Simulation summary

* rhombohedral Mg16HfAl12 intermetallic in R3m, rhombohedral: DFT-r2SCAN average Bader charge of Mg 1.37 e, average Bader charge of Hf 0.41 e, average Bader charge of Al -1.86 e